Ta2Nb3Bi (space group Amm2)
functional: LDA
remark: doubtful: it includes the strain energy of another functional's geometry
ΔH_mix relative to Nb5Bi (Cmmm) and Ta5Bi (Cmmm): 23.63 meV atom⁻¹